{"compound": "YScMn2CSi2(010) surface", "space_group": "Cm", "system": "3.7 Å film", "method": "GGA-PBEsol", "electronic density of states near the Fermi level (within about 0.2 eV) [states/eV per atom]": 0.681, "spin polarization near the Fermi level [%]": -7.73}